First-principles data

Calculations on ordered Sn0.5Ge0.5Te (No. 123) with MACE-MPA-0 (machine-learned potential) (remark: doubtful: the cell and its end members may not have kept one structure) yield a SnTe–GeTe mixing energy (Fm-3m endmembers as reference) of 25.42 meV atom⁻¹.